DFT results

We ran r2SCAN on tetragonal CuHg2AlSe4 (I-42m) and found that its calculated density is 6.623 g/cm3, its mean distance to the closest neighbouring atom is 2.483 Å, its lattice parameter a is 5.828 Å, its cell length c is 11.92 Å and its average distance from Se to its 4 nearest neighbors is 2.549 Å.
We ran LDA (VWN) on tetragonal Ca4SbTe2Cl (I4/mmm) and found that its calculated Eg (direct) is 1.154 eV.
We ran PBEsol0 on Be2SSe (P-4m2) (+2% biaxial strain in the (100) plane) and found that its calculated Eg (direct) is 4.189 eV.
When orthorhombic InGa4As4P (Imm2) is calculated with PBEsol, the volume is 23.1 Å3/atom.